First-principles data

CoPt2Zn (P4mm) by HSE06 => calculated electronic band gap 0.00 eV
CsBiSSe (R3m), -0.8% biaxial strain in the (0001) plane by HSE06 => calculated electronic band gap 1.82 eV